Computed values

crystal, space group, system, theory, result, measured
Mg2Hg5S7, "R3m, No. 160", -, DFT-r2SCAN, lowest optical-branch frequency at the BZ center (negative for an imaginary mode) 15.99 1/cm, -
In2SeS, "R3m, No. 160", -, DFT-r2SCAN, lowest optical-branch frequency at the BZ center (negative for an imaginary mode) 28.54 1/cm, -
ZrAuZn4, "P6/mmm, No. 191", +0.8% biaxial strain parallel to (11-20), DFT-r2SCAN, lowest optical-branch frequency at the BZ center (negative for an imaginary mode) 68.13 1/cm, -
wolframite InTaO4, -, -, DFT-r2SCAN, lowest optical-branch frequency at the BZ center (negative for an imaginary mode) 108.3 1/cm; lattice thermal conductivity (κ_xx + κ_yy + κ_zz)/3 at room temperature 12.77 W m-1 K-1; lattice thermal conductivity (κ_xx + κ_yy + κ_zz)/3 at room temperature with one isotope per element 12.78 W m-1 K-1, -
Na2YBiO4, P2/m, -, SevenNet-l3i5 (machine-learned potential), lowest optical-branch frequency at the BZ center (negative for an imaginary mode) 62.26 1/cm, -
InAl2AsBi2, "P3m1, No. 156", at the lattice parameters of InAl2AsSb2, DFT-PBEsol, lowest optical-branch frequency at the BZ center (negative for an imaginary mode) 15.36 1/cm, -
wurtzite GaAs, "P6_3mc, No. 186", -, DFT-PBEsol, lowest optical-branch frequency at the BZ center (negative for an imaginary mode) 54.06 1/cm; lattice thermal conductivity (κ_xx + κ_yy + κ_zz)/3 at room temperature 31.95 W m-1 K-1; lattice contribution to the thermal conductivity normal to the c axis at room temperature 31.87 W m-1 K-1; c-axis component of the lattice thermal conductivity tensor at room temperature 32.09 W m-1 K-1; lattice thermal conductivity (κ_xx + κ_yy + κ_zz)/3 at room temperature with one isotope per element 32.49 W m-1 K-1, "GaAs (F-43m): thermal conductivity = 48 W/(m K), thermal conductivity = 46 W/(m K) (typical value), thermal conductivity = 0.46 W/(cm K) (300 K)"
Rb2TiCl4Br2, "I4/mmm, No. 139", +0.8% biaxial strain parallel to (001), PET-OMat-S+D3(BJ) (machine-learned potential), lowest optical-branch frequency at the BZ center (negative for an imaginary mode) 24.82 1/cm, -
GeBiTe3, "R-3, No. 148", at the lattice parameters of SiBiTe3, r²SCAN+D3(BJ), lowest optical-branch frequency at the BZ center (negative for an imaginary mode) 29.93 1/cm, -
RbCdCl3, "P6_3/mmc, No. 194", -, DFT-PBEsol, lowest optical-branch frequency at the BZ center (negative for an imaginary mode) -27.12 1/cm, -
MnFeNiGa, F-43m, -, DFT-PBEsol, lowest optical-branch frequency at the BZ center (negative for an imaginary mode) 212.6 1/cm, -
TiNbSe4, "P-3m1, No. 164", -, HSE06+D3(BJ), lowest optical-branch frequency at the BZ center (negative for an imaginary mode) 41.11 1/cm, -
WPt2Cu, "P4/mmm, No. 123", +1.5% biaxial strain parallel to (100), DFT-PBEsol, lowest optical-branch frequency at the BZ center (negative for an imaginary mode) 95.66 1/cm, -
LaO2, "C2/m, No. 12", -, DFT-r2SCAN, lowest optical-branch frequency at the BZ center (negative for an imaginary mode) 101.2 1/cm; lattice thermal conductivity (κ_xx + κ_yy + κ_zz)/3 at room temperature 8.813 W m-1 K-1; lattice thermal conductivity (κ_xx + κ_yy + κ_zz)/3 at room temperature with one isotope per element 8.815 W m-1 K-1, -
Ag2HgGeS3Te, Cm, "+3% biaxial strain in the (001) plane, other dimensions held", optPBE-vdW, lowest optical-branch frequency at the BZ center (negative for an imaginary mode) 16.61 1/cm, -
ZrV3B8, "P6/mmm, No. 191", -, DFT-PBEsol, "lowest optical-branch frequency at the BZ center (negative for an imaginary mode) 157.6 1/cm; basal-plane ρ_e-ph at room temperature 8.202 micro-ohm cm; ρ_c (phonon-limited, 300 K) 18.64 micro-ohm cm; λ_ep 0.276; mean free path l_e of conduction electrons at room temperature 11.40 nm", -
MoO2, "R3m, No. 160", -, DFT (LDA), lowest optical-branch frequency at the BZ center (negative for an imaginary mode) 490.8 1/cm, -
Ga2NP, R3m, "+3% biaxial strain in the (0001) plane, other dimensions held", DFT-PBEsol, lowest optical-branch frequency at the BZ center (negative for an imaginary mode) 68.37 1/cm, -
K2HfCl2Br4, "C2/m, No. 12", -, DFT-PBEsol, lowest optical-branch frequency at the BZ center (negative for an imaginary mode) -27.78 1/cm; mean high-frequency relative permittivity 3.321; isotropically averaged refractive index n(λ → ∞) 1.822, -
TaTiFe4, "F-43m, No. 216", at the lattice parameters of HfTiFe4, DFT-PBEsol, lowest optical-branch frequency at the BZ center (negative for an imaginary mode) 129.2 1/cm, -
Sc2O2Se, "P-3m1, No. 164", uniaxial strain ∥ [0001]: -3%, DFT-PBEsol, lowest optical-branch frequency at the BZ center (negative for an imaginary mode) 163.9 1/cm, -
VMnCd, "I4mm, No. 107", -, MACE-MPA-0 (machine-learned potential), lowest optical-branch frequency at the BZ center (negative for an imaginary mode) 114.5 1/cm, -
chalcopyrite CuGaS2, -, -, PET-MAD-S 1.6 (machine-learned potential), lowest optical-branch frequency at the BZ center (negative for an imaginary mode) 73.49 1/cm, -
CdMnCr4Se8, "F-43m, No. 216", at the lattice parameters of MgMnCr4Se8, DFT-r2SCAN, lowest optical-branch frequency at the BZ center (negative for an imaginary mode) 82.45 1/cm, -